Simulation summary

| crystal | system | method | remark | minimum eigenvalue of the total (electronic + ionic) dielectric tensor | intermediate principal static relative permittivity | largest eigenvalue of the static dielectric tensor |
|---|---|---|---|---|---|---|
| perovskite cell of 8 SrTiO3 units with 4 of its strontium atoms replaced by calcium | one quasi-random cell, (001) film clamped to the lattice of SrRuO3, space group Pm, pseudocubic axes a ≤ b, single domain at 0 K and fixed strain | GGA-PBEsol | the same calculation in r2SCAN+rVV10 missed its lab check; the perovskite cell's tilts and polarity may come from its cation order; for one orientation of the dopants; the cell is polar, so this may be a frozen ferroelectric's response; omits the quantum motion that keeps real SrTiO3 non-polar | 35.3 | 96.9 | 117 |